DFT results

- ordered SrIn0.5Al1.5 (001) (Cm, no. 8): RPBE adsorption energy of N by RPBE -0.98 eV
- K2Zn3O4 (C2/c, no. 15): DFT-r2SCAN density 4.31 g/cm³, energy above competing phases -17 meV/atom, cohesive energy 3.53 eV/atom
- PbZrO3 (Pbam, no. 55), interstitial H (H_i): DFT-r2SCAN volume that one added H atom takes up 25.0 Å³, change of the cell's net moment with one H atom added 0.00 μB
- zinc-blende YN: DFT-HSE06 calculated band gap 3.05 eV; vs lab value: YN (Fm-3m): band gap 1.5 eV
- Sr4Ga3Si (Pmm2, no. 25): DFT-r2SCAN volume 30.3 Å³/atom
- Y6Te2S3 (C2/m): DFT-r2SCAN elongation of the equilibrium shape 1.01, flatness of the equilibrium shape 1.015, share of the equilibrium shape on its main form of face 65 %, mean surface energy of the equilibrium shape 0.60 J/m², formation energy of a 5 nm particle -1.607 eV per atom, sphericity of the equilibrium shape 0.81
- WPd4 (R-3m, no. 166): DFT-r2SCAN shear modulus 30 GPa, Young's modulus 87 GPa
- In2AlN3 (100) (Imm2, no. 44): r²SCAN+rVV10 surface energy 1.90 J/m2